HSE06 gives stannite Cu<sub>2</sub>HgSnSe<sub>4</sub> (space group I-42m, No. 121) a computed band gap of 0.3 eV. As measured, Cu2HgSnSe4 (I-42m) has a band gap of 0.17 eV (stannite, 300 K, direct).
r2SCAN+rVV10 gives In<sub>3</sub>GaTe<sub>2</sub>Se<sub>2</sub> (space group Cm, No. 8) a computed band gap of 0.6 eV.
HSE06 predicts that V<sub>2</sub>CPb (space group P6<sub>3</sub>/mmc, No. 194) has a computed band gap of 0.0 eV.
HSE06 gives ZrNbAs (space group I4/mmm) (-0.8% biaxial strain in the (001) plane) a computed band gap of 0.0 eV.